First-principles data

- gas-phase dissociation TeO2(OH)⁺ (rearranged) → TeO2 + OH⁺: ωB97M-V//ωB97X-D3(BJ) (remark: not checked against measurements) dissociation energy at 0 K 5.35 eV